DFT results

## MgIn2Se4 (magnesium indium selenide) (I-4, tetragonal)
r2SCAN+rVV10 results
ρ_calc: 4.80 g/cm3
E_coh: 3.47 eV/atom

## Pb2Rh3Se2 (R-3m, rhombohedral)
r2SCAN results
ΔHf: -0.4 eV/atom

## CdSiP2 (cadmium silicon phosphide) (I-42d, tetragonal)
G0W0 with spin-orbit coupling results
theoretical band gap: 2.2 eV
lab value: band gap = 2.1 eV (chalcopyrite, 300 K)

## Sc7P3 (P6_3mc, hexagonal)
PBEsol results
ρ_calc: 3.56 g/cm3
DOS at EF: 1.02 per eV per atom

## Cs2GeP2 (Ibam, orthorhombic)
r2SCAN+rVV10 results
cell volume per atom: 34 Å3/atom

## WTaO5I (Cm, monoclinic)
r2SCAN, of the electrons alone results
linear birefringence: 0.377
index of refraction: 2.374

## SrBeAsH (P4/nmm)
r2SCAN results
(S²σ)_max for electron doping along the highest-PF axis (CRTA, τ = 10 fs, T = 600 K): 45.9 μW/(cm K²)
maximum p-type power factor along the best axis at 600 K (τ = 10 fs): 44.6 μW/(cm K²)
inertial (conductivity) effective mass at 600 K with 10²⁰ electrons/cm³: 0.58 m_0
hole conductivity effective mass m*c (p = 10²⁰ cm⁻³, T = 600 K): 0.75 m_0
complexity factor Nv*K* at an electron doping level of 10²⁰ cm⁻³ and T = 600 K: 1.8

## Zn2As2Te (P2221), temperature: 300, grain: 50
Boltzmann equation in PET-MAD, on a structure that the potential relaxed and DFT didn't results
directionally averaged lattice contribution to the thermal conductivity at 300 K (MLFF + BTE): 5.30 W/(m K)
κL along the highest-κL direction (BTE, MLIP, 300 K): 6.20 W/(m K)
LTC in the most thermally resistive direction at 300 K from the phonon Boltzmann equation with MLIP force constants: 4.55 W/(m K)
ratio of maximum to minimum directional lattice thermal conductivity at 300 K from the Boltzmann transport equation with a machine learning interatomic potential: 1.36
isotropic average of κl at 300 K in the absence of isotopic disorder (MLFF-based Boltzmann transport calculation): 5.38 W/(m K)
MLIP-predicted mean relative line width of the phonon modes at 300 K from the Peierls-Boltzmann equation: 1.2 %

## NaIrS2O8 (P-3, trigonal)
r2SCAN results
ρ_calc: 4.64 g/cm3
decomposition energy ΔEd (compound minus competing phases): 26 meV/atom
E_coh: 4.42 eV/atom

## TaRbOCl4 (C2, monoclinic)
HSE06 results
theoretical band gap: 4.2 eV

## MoVRbO6 (Cc, monoclinic)
r2SCAN results
high-frequency dielectric constant: 4.88
lowest optic-mode frequency ω_opt,min: 49 1/cm
frequency of the highest optical mode at the Γ point (LO–TO splitting included): 947 1/cm
maximum refractive index n over all polarization directions: 2.29
largest principal value of Z*(Mo): 9.70 e

## SnRbF3 (P2_1/m, monoclinic)
r2SCAN results
magnetic moment per atom: 0.0 μ_B/atom